First-principles data

- PrRuSn (Pnma), (100) surface, ending in Pr over Ru: r²SCAN Δz of surface Pr (positive away from the slab center) -0.18 angstrom